- the reaction CH3C(C)CHC(CH2)CH3* → CH3C(C)CHC(CH)CH3* + H* on Ru(0001): rev-vdW-DF2 (remark: not checked against measurements) reaction energy for separately adsorbed reactants and products -0.51 eV
- hydrogenated amorphous silicon carbonitride (SiCN:H) with 39% H (modelled as Si36N22C28H54), reaction Si-CH3 + HCl → Si-Cl + CH4 of one molecule with one Si-CH3 bond, at one 1.87 Å bond picked as typical, with the attacked Si bonded to 1 H and 3 C, and the leaving C to 3 H and 1 Si at angles of 105°, 113° and 114° to the bond: r2SCAN+rVV10 (remark: this method missed its lab check on reaction energies; the glass is a bond-switching model) E(reacted glass) + E(gas-phase by-product) − E(pristine glass) − E(gas-phase reactant) -1.22 eV
- reaction Ni(tmeda)Cl* + AlH(CH3)2Cl* → NiH(tmeda)Cl* + Al(CH3)2Cl* on Al/Ni-terminated NiAl(110), tmeda: tetramethylethylenediamine: r2SCAN+rVV10//rev-vdW-DF2 (remark: this method puts whole depositions too far uphill) reaction energy for separately adsorbed reactants and products -0.99 eV
- reaction Hacac* → acac* + H* on Ni/Si-terminated NiSi(111), Hacac: acetylacetone (enol), acac: acetylacetonate: rev-vdW-DF2 (remark: not checked against measurements) reaction energy for separately adsorbed reactants and products -1.12 eV
- Mo(110) (clean surface), reaction Ti(NMe2)4 → Ti(NMe2)3* + NMe2* (Ti(NMe2)4 = tetrakis(dimethylamido)titanium), 1.12 nm² surface unit cell: r2SCAN+rVV10 (remark: not checked against measurements) energy change of reaction from isolated reactants to adsorbed products -3.14 eV
- a-SiO2 with a surface OH coverage of 4.1 per nm², reaction O-H* + Zr(NMe2)4 → O-Zr(NMe2)3* + HNMe2 (Zr(NMe2)4 = tetrakis(dimethylamido)zirconium) at a full inhibitor layer of acetic acid (bound by AcOH + OH* → C2H3O2* + H2O; 3.4 per nm²), 1.45 nm² surface unit cell: optB88-vdW//r2SCAN+rVV10 (remark: not checked against measurements; one patch of a glass that a learned potential made; the slab has a lower form) energy change of reaction from isolated reactants to adsorbed products -1.55 eV, energy of the separated products relative to the separated reactants -1.24 eV
- reaction Mo((CH3)3CN)2(N(CH3)2)(NH)* + H* → Mo((CH3)3CN)2(NH)* + HN(CH3)2* on Mo/N-terminated β-Mo2N(001): rev-vdW-DF2 (remark: this method puts whole depositions too far uphill; the program warned about an electronic state) reaction energy for separately adsorbed reactants and products 0.37 eV
- bare Cu(111), reaction C4H9S* → C4H8 + SH* at a full inhibitor layer of butanethiol (bound by BuSH → C4H9S* + ½ H2; 6.1 per nm²), 1.48 nm² cell: RPBE//r2SCAN+rVV10 (remark: r2SCAN+rVV10 missed its lab check on layers' densities and losses) E_rxn, separated final state -0.13 eV